{"compound": "wurtzite GaN", "space_group": "P63mc", "system": "Fe on Ga's site next to Zn on Ga's site, charge 0, spin 2, about C1 symmetry", "method": "PBEsol on HSE06 geometries", "total spin population on the Fe atoms [electrons]": 3.26, "total spin population on the Ga atoms [electrons]": 0.16, "total spin population on the N atoms [electrons]": 0.57, "total spin population on the Zn atoms [electrons]": 0.00}